Calculations on ordered Cd0.75Zn0.25Se (space group P3m1) ((0001) plane strained biaxially by -2.25%) with PBE yield a volume per atom of 27.2 Å^3/atom.

With PBE, we obtain for NaCa4AsO3 (space group P-6m2) an electron effective mass of 0.33 m_0.

With PBE+D3(BJ), we obtain for LaOBiSe2 (space group P4/nmm) (at the lattice parameters of LaOBiS2) (remark: doubtful) a static k value of 54.7.

Calculations on Mg3MnTe4 (space group P-4m2) (+2.25% biaxial strain in the (001) plane) with PBE yield a largest single-site spin moment (m_max) of 4.185 μB, an E_strain of 3.528 meV per atom and a mean in-plane stress σ∥ (positive = tensile) of 0.744 GPa.

With PBEsol, we obtain for ordered Zr0.5Ti0.5O2 (space group Pc) (remark: doubtful) an electron effective mass of 1.72 m_0.

Calculations on HgZnS2 (space group P3m1) with PBE yield a θD^el of 223.8 K.

Calculations on ordered In0.5Al0.5N (space group P-4m2) with PBE+D3(BJ) yield a K0 of 160 GPa.

Calculations on Ta3Si3C4Ge2 (space group P3m1) (at p = 20 GPa) with PET-OMAD-S (machine-learned potential) yield a volume per atom of 12.9 Å^3/atom.

With PBEsol, we obtain for NaPd3 (space group I4/mmm) ((001) plane strained biaxially by +1%) a lattice parameter a of 3.980 Å, a lattice constant c of 7.807 Å, a density of 9.192 g/cc, a mean nearest-neighbour distance of 2.787 Å, a shortest center-to-vertex distance in the Pd coordination polyhedron of 2.787 Å and a longest Pd–neighbour distance in the first coordination sphere of 2.814 Å.

Calculations on ordered W0.25Mo0.75Te2 (space group Imm2) with rev-vdW-DF2 yield a volume per atom of 25.4 Å^3/atom.

Calculations on AuPd3 (space group Pm-3m) (at the lattice parameters of AuCu3) with PBEsol yield a Fermi-surface average of vF of 3.480 10⁵ m/s.

With LDA, we obtain for Al2AsN (space group P-4m2) a computed energy band gap of 0.00 eV.